DFT results

Compound & Symmetry & Case & Theory & Remark & Result \\
\hline
AsH₃ on amorphous SiO₂ with 4.1 OH/nm² & - & non-dissociative adsorption, θ = 0.69 nm⁻² & rev-vdW-DF2//r²SCAN+rVV10 & the same calculation in r2SCAN+rVV10 missed its lab check; one small patch, and a learned potential made the glass; the surface is metastable, as it has a lower form & adsorption energy (negative if bound) -0.40 eV \\
CCHC adsorbed on the Ru(0001) surface precovered with 9.8 × 10^14 O atoms/cm² & - & supercell area of 1.02 nm² & optB88-vdW//rev-vdW-DF2 & the same calculation in rev-vdW-DF2 missed its lab check on clean surfaces & formation energy (against CH4(g) and H2(g)) 4.59 eV; change in adsorption energy from the clean surface (positive if weaker) 1.17 eV \\
crystalline Cr(acac)3 & - & molecular crystal, SG P21/c, 4 f.u./primitive cell & PBE0-D4//rev-vdW-DF2 & the same calculation in rev-vdW-DF2 missed its lab check on differences between like compounds & static sublimation energy (no vibrations) 131.3 kJ/mol; sublimation enthalpy at 298 K 126.4 kJ/mol; D4 dispersion part of the static sublimation energy 140.0 kJ/mol \\
reaction InH₂Br(g) + e⁻ → InH₂⁻(g) + Br(g) & - & - & CCSD(T)//ωB97X-D3(BJ) & not checked against measurements & thermochemical threshold energy at 0 K 2.25 eV \\
clean (110) surface of molybdenum in comparison with amorphous SiO₂ bearing 4.1 OH per square nanometer & - & initial uptake of Mo(CO)6 after the inhibitor trimethoxy(phenyl)silane (100 Pa; a full layer wherever it stays), precursor pressure at the surface 10 Pa & transition-state theory on rev-vdW-DF2//r²SCAN+rVV10 (no better than guessing on published processes) & this method missed its lab check on sticking probabilities; first steps on ideal surfaces, not a film's selectivity; one patch of a glass that a learned potential made; the slab has a lower form; this approach missed its lab check on selectivity; uptake on Mo(110) is rough & log10 of the uptake rate on Mo(110) over that on SiO2 (150 °C) 11.6; log10 of the uptake rate on Mo(110) over that on SiO2 (250 °C) 10.3; log10 of the uptake rate on Mo(110) over that on SiO2 (350 °C) 9.3 \\
clean (110) surface of tungsten in comparison with amorphous SiO₂ bearing 4.1 OH per square nanometer & - & initial uptake of HfI4 after the inhibitor acetylacetone (enol) (100 Pa; a layer with a one-molecule gap in each cell wherever it stays), precursor pressure at the surface 10 Pa & transition-state theory on rev-vdW-DF2//r²SCAN+rVV10 (no better than guessing on published processes) & this method missed its lab check on sticking probabilities; first steps on ideal surfaces, not a film's selectivity; one patch of a glass that a learned potential made; the reference surface relaxed to a lower form; the slab has a lower form; this approach missed its lab check on selectivity; uptake on W(110) may be too high & log10 of the uptake rate on W(110) over that on SiO2 (150 °C) 0.0; log10 of the uptake rate on W(110) over that on SiO2 (250 °C) 0.0; log10 of the uptake rate on W(110) over that on SiO2 (350 °C) 0.2 \\
single Mg-for-Ir substitution 0.3 Å under the mixed Al–Ir termination of IrAl(110) & - & - & RPBE on rescaled rev-vdW-DF2 geometries & the same calculation in rev-vdW-DF2 missed its lab check on pure metals & substitution energy (Mg taken from solid Mg, Ir returned to solid Ir) 0.34 eV; segregation energy (from the like site 4.4 Å deep, negative if this site is favored) -1.52 eV \\
amorphous oxide with a metal composition of In:Ga:Zn = 5:1:6 & - & O atom (bonded to 1 In and 2 Zn; 2.84 Å from the defect) at an O vacancy (charge 0; the missing O was bonded to 4 In; nearest metals In at 1.5 Å, In at 2.1 Å, In at 2.2 Å, In at 2.6 Å and Zn at 3.7 Å) & LAK on r²SCAN geometries & such values missed their lab check; a learned potential made the glass & quadrupole coupling C_Q of ¹⁷O -5.38 MHz \\
scandium monosilicide & Cmcm, no. 63 & vacancy-mediated Sc self-diffusion jump, jump distance 3.49 Å, fractional displacement (-0.5, -0.22, -0.5) & PBEsol + a wind-force scattering model & the same calculation in r2SCAN missed its lab check; its sign is often wrong in transition metals & electron-wind coefficient K, the wind's effective charge times the resistivity (negative if pushed along the electron flow) (current along the jump) -205 μΩ cm \\
low-density amorphous structure of InGaZnO₄ at 5.53 grams per cubic centimetre & - & O atom (bonded to 2 In, 1 Ga and 1 Zn; 3.62 Å from the defect) at interstitial H (charge +1; as a hydroxyl; nearest metals Zn at 2.5 Å, Ga at 2.7 Å, In at 2.8 Å, Zn at 2.9 Å and Zn at 3.0 Å) & HSE06 on r²SCAN geometries & such values missed their lab check; a learned potential made the glass & quadrupole coupling C_Q of ¹⁷O 3.58 MHz \\
atomic Cl overlayer on CsCl-type RuSi(110) terminated by both Ru and Si & - & supercell area of 0.97 nm² & optB88-vdW//rev-vdW-DF2 & not checked against measurements & mean formation energy per adsorbate (1.0 per nm², against Cl2(g)) -1.62 eV; mean formation energy per adsorbate (3.1 per nm², against Cl2(g)) -1.65 eV; mean formation energy per adsorbate (4.1 per nm², against Cl2(g)) -1.67 eV; mean formation energy per adsorbate (5.1 per nm², against Cl2(g)) -1.66 eV; mean formation energy per adsorbate (6.2 per nm², against Cl2(g)) -1.67 eV; mean formation energy per adsorbate (7.2 per nm², against Cl2(g)) -1.64 eV \\
amorphous oxide with a metal composition of In:Ga:Zn = 3:2:1 & - & In atom (with a share of the trapped electrons; neighbours O at 2.08, 2.20 and 2.32 Å; nearest metal In at 3.14 Å; 1.65 Å from the defect) at an O vacancy (charge 0; the missing O was bonded to 2 In and 1 Ga; nearest metals In at 1.7 Å, In at 1.8 Å, Ga at 2.4 Å, In at 3.0 Å and Ga at 3.4 Å) & DFT-r2SCAN & a learned potential made the glass & gain of s electrons in the atom's sphere (relative to the same atom without the defect) 0.16 \\
SiGe (space group F-43m) doped with 2.2×10²⁰ cm⁻³ Bi occupying 0.926% of the Ge sublattice & - & chemically ordered alloy, periodic neutral impurities, r2SCAN lattice of the undoped host, spin-orbit coupling neglected & LAK on r²SCAN geometries & not checked against measurements & energy of the conduction valley at L relative to the band edge (undoped host) 0.451 eV; change on doping in the energy of the conduction valley at L relative to the band edge 0.020 eV \\
bare W(110) & - & reaction Ru(EtCp)2 → C14H17Ru* + H* (by C-H scission; Ru(EtCp)2 = bis(ethylcyclopentadienyl)ruthenium) at a full inhibitor layer of pyridine (bound by pyridine → C5H4N* + ½ H2; 4.7 per nm²), 1.48 nm² cell & r²SCAN+rVV10 & not checked against measurements; the inhibitors move aside, over an unknown barrier & transition-state energy (relative to the separated reactants) 1.47 eV; activation barrier (from the adsorbed state) 2.24 eV; shift of the transition-state energy by the inhibitor (inhibited less uninhibited surface, each at its best site) 5.50 eV; reaction energy (from the separated reactants to the adsorbed products) 0.66 eV \\
a-GaZnO (Ga:Zn = 1:1) & - & Ga atom (bonded to 4 O at 1.80 to 1.92 Å), quenched structure 2, no defects & LAK on r²SCAN geometries & such values missed their lab check; a learned potential made the glass & quadrupole coupling C_Q of ⁷¹Ga -12.4 MHz \\
cubic indium oxide & - & phosphorus incorporated on the oxygen sublattice, net spin moment: 1 μB for charge +4, 0 μB for charge +3 & DD-r²SCAN & it has rearranged away from the named sites; one charge is never the lowest (negative U); one vibration describes it poorly; from an extrapolated curve; such barriers missed their lab check, and real ones can be far lower & classical capture barrier from the configuration-coordinate curves (electron capture at charge +4) 0.44 eV \\
titanium nitride & Fm-3m, no. 225 & free-standing (111) slab, 1.83 nm thick,, 15 atomic layers, Ti-terminated on both sides, T = 300 K, transport along [10-1], projected onto atomic spheres & DFT-r2SCAN & magnetic here, unlike the bulk, perhaps spuriously & share of the ballistic conductance (layer 1 from the top, Ti) 14.0 %; share of the ballistic conductance (layer 2 from the top, N) 0.6 %; share of the ballistic conductance (layer 3 from the top, Ti) 7.2 %; share of the ballistic conductance (layer 4 from the top, N) 1.2 %; share of the ballistic conductance (layer 5 from the top, Ti) 12.6 %; share of the ballistic conductance (layer 6 from the top, N) 1.4 % \\
CdS & F-43m & shifted antiphase boundary on (110), after sliding sideways from the ideal structure & DFT-r2SCAN & - & expansion normal to the fault 0.385 Å \\
Co_4 cluster adsorbed on Ag(111) & - & putative global minimum, unreacted with the surface & r²SCAN+rVV10 & this method missed its lab check; the reference is hcp Co, though this method puts fcc lower & energy per atom relative to the bulk metal 1.69 eV \\
three-coordinate Ge site (all three neighbors Si) close to the interface in SiO₂-covered unstrained Si₀.₇₅Ge₀.₂₅(001) & - & 0.6 Å deep in Si₀.₇₅Ge₀.₂₅, measured from interface 2 & HISS & one site in one model; the same calculation in HSE06 failed its lab check on Si and SiC & effective correlation energy U (charge 0) 0.84 eV \\
dissociation of adsorbed NH₃ into adsorbed NH₂ and H on the Ir(111) surface precovered with 1.2 MeCp ligands per nm² & - & supercell area of 1.61 nm² & harmonic transition-state theory on optB88-vdW//rev-vdW-DF2 & the same calculation in rev-vdW-DF2 missed its lab check on clean surfaces' barriers & log10 of the forward rate constant in s⁻¹ (200 °C) 1.4; log10 of the forward rate constant in s⁻¹ (300 °C) 3.3; log10 of the forward rate constant in s⁻¹ (400 °C) 4.7; log10 of the backward rate constant in s⁻¹ (300 °C, per site at unit coverages) 6.5 \\
interstitial H near the interface of amorphous Al2O3 on amorphous InGa3Zn2O8 & - & 1.9 Å into the amorphous Al2O3 from interface 1, bonded to 1 O at charge +1, bonded to 1 Ga at charge -1, Fermi level at the VBM of amorphous InGa3Zn2O8, against H2 molecules & DFT-r2SCAN & one site in one model; not checked against measurements & formation energy (charge +1) -2.00 eV \\
the aqueous cleavage of the Si-O bond of Si(OH)3-OC2H5 (a cluster model of deposited SiO2) by F⁻ & - & 3 further explicit waters, etchant at 1 mol/L, associative path & LC-ωPBE-D3(BJ)/SMD//B3LYP-D4 & this method missed its lab check & Gibbs energy of the reactant complex relative to the separated reactants (25 °C) 18.2 kJ/mol; Gibbs energy of the first transition state relative to the separated reactants (Si-F forms, 25 °C) 49.8 kJ/mol; Gibbs energy of the intermediate relative to the separated reactants (adduct, 25 °C) 32.8 kJ/mol; Gibbs energy of the second transition state relative to the separated reactants (Si-O breaks and 2 H transfers, 25 °C) 82.8 kJ/mol; Gibbs energy of the product complex relative to the separated reactants (25 °C) 34.7 kJ/mol \\
gas-phase ion-pair formation e⁻ + BCl2(OPh) → BCl(OPh)⁺ + Cl⁻ + e⁻ & - & - & ωB97M-V//ωB97X-D3(BJ) & not checked against measurements & thermochemical threshold energy at 0 K 8.05 eV \\